Simulation summary

* CdGaSbTe [#160]: GGA-PBEsol formation energy per atom -0.22 eV per atom
* MgPt4Ni2Pd2 [Imm2]: r²SCAN (remark: doubtful) formation energy per atom -0.24 eV per atom
* strontium monotelluride (SrTe) [#194]: GGA-PBEsol formation energy per atom -1.67 eV per atom
* LuCu2Si2 [#139]: r²SCAN formation energy per atom -0.58 eV per atom
* Mg4SbAsN [#63]: r²SCAN formation energy per atom -0.65 eV per atom
* La2Ir3Hg [#166]: OFR2 (remark: doubtful: it includes the strain energy of another functional's geometry) formation energy per atom -0.53 eV per atom
* Au2CuAgGe8P8 [#3]: BEEF-vdW (remark: doubtful: it includes the strain energy of another functional's geometry) formation energy per atom 0.19 eV per atom
* Zr2TaNb3N2 [#74]: GGA-PBEsol formation energy per atom -0.93 eV per atom
* MgSnO2 [Ama2]: optB86b-vdW (remark: doubtful: it includes the strain energy of another functional's geometry) formation energy per atom -1.97 eV per atom
* MnRh5In4 [#123]: HSE (remark: doubtful: it includes the strain energy of another functional's geometry) formation energy per atom -0.67 eV per atom
* HfVAu4 [#123]: GGA-PBEsol formation energy per atom -0.30 eV per atom
* chalcopyrite silver aluminium diselenide: PET-MAD-S 1.6+D3(BJ) (machine-learned potential) formation energy per atom -0.72 eV per atom
* ScPdCu3Ni [#160]: DFT-LDA (remark: doubtful: it includes the strain energy of another functional's geometry) formation energy per atom -0.36 eV per atom
* MgGaAs [#5]: GGA-PBEsol formation energy per atom -0.31 eV per atom
* RhIn6 [#123]: r2SCAN+SOC formation energy per atom -0.14 eV per atom
* Zr2MoRh [#225]: PET-MAD-S 1.6 (machine-learned potential) formation energy per atom -0.47 eV per atom
* MgLa2P2 [#127]: SevenNet-l3i5 (machine-learned potential) formation energy per atom -1.13 eV per atom
* AgAlSiSe4 [#82]: DFT-LDA (remark: doubtful: it includes the strain energy of another functional's geometry) formation energy per atom -0.48 eV per atom
* Pd3Cu5 [#65]: GGA-PBEsol formation energy per atom -0.10 eV per atom
* Ca2CuGe2 [#12]: GGA-PBEsol formation energy per atom -0.59 eV per atom
* Mg3ZnGa2P2N8 [P1]: r²SCAN formation energy per atom -0.88 eV per atom
* NbNiSi2 [P4/nmm]: MACE-MPA-0 (machine-learned potential) formation energy per atom -0.61 eV per atom
* Rb2MgCl2Br2 [#139]: SevenNet-0+D3(BJ) (machine-learned potential) formation energy per atom -2.05 eV per atom
* RuRhCo [#107]: PET-OMat-S (machine-learned potential) formation energy per atom 0.10 eV per atom
* Ba4SiGeO8 [#6]: DFT-LDA (remark: doubtful: it includes the strain energy of another functional's geometry) formation energy per atom -2.93 eV per atom
* Ga2PSb [Cm]: r²SCAN formation energy per atom -0.32 eV per atom
* InAt3 [C2/m], sheet, 1 layer: r2SCAN+D3(BJ) formation energy per atom -0.65 eV per atom
* BaPdP [#194]: OFR2 (remark: doubtful: it includes the strain energy of another functional's geometry) formation energy per atom -1.02 eV per atom
* ordered TaW0.2Mo0.8 [#123]: GGA-PBEsol formation energy per atom -0.18 eV per atom
* Ti5Ru4Al [P4/mmm]: PET-MAD-S 1.6 (machine-learned potential) formation energy per atom -0.73 eV per atom
* BaCdCu4O6 [#12]: SCAN (remark: doubtful: it includes the strain energy of another functional's geometry) formation energy per atom -1.14 eV per atom
* AgCd2AlO4 [#121]: GGA-PBEsol formation energy per atom -1.43 eV per atom